{"compound": "K7LiSi8", "space_group": "Pa-3", "method": "DFT-HSE06", "calculated direct band gap [eV]": 2.36, "calculated band gap including spin-orbit coupling [eV]": 2.30}
{"compound": "YBiO2S", "space_group": "P3m1, trigonal", "method": "r2SCAN shifted to the HSE06 gap + SOC", "n_o(589 nm)": 2.79, "refractive index for 589 nm light polarised parallel to the c-axis": 2.89}
{"compound": "nickel palladium phosphide Ni8PdP2", "space_group": "P-1, triclinic", "method": "DFT-r2SCAN", "cell volume per atom [Å³ per atom]": 11}
{"compound": "silver indium antimonide Ag6InSb", "space_group": "P-6m2, hexagonal", "method": "DFT-r2SCAN", "shortest Ag–Ag distance [Å]": 2.92, "first-neighbor distance r(Ag–In) [Å]": 2.97, "first-neighbor distance r(Ag–Sb) [Å]": 3.00}
{"compound": "francium manganese iodide Fr2MnI6", "space_group": "Fm-3m, cubic", "method": "r2SCAN+U+rVV10", "PDOS(E_F) of manganese 3d orbitals per eV per atom of Mn": 0.13, "PDOS(E_F) of iodine 5p orbitals per eV per atom of I": 0.81}
{"compound": "BaSr3Ir", "space_group": "Cmc21", "method": "r2SCAN+rVV10", "product of resistivity and electron mean free path along the least favourable axis [×10⁻¹⁶ Ω m²]": 56.8, "current spin polarization [%]": -15}
{"compound": "scandium bismuth antimonide Sc4BiSb2", "space_group": "I-42d, tetragonal", "method": "DFT-r2SCAN", "local magnetic moment on Sc [μB]": 0.49, "local magnetic moment on Bi [μB]": -0.05, "local magnetic moment on Sb [μB]": -0.06}
{"compound": "LuMg2Cr3S8", "space_group": "R-3m", "method": "r2SCAN shifted to the HSE06 gap", "n_o(589 nm)": 2.71, "refractive index for 589 nm light polarised parallel to the c-axis": 2.63}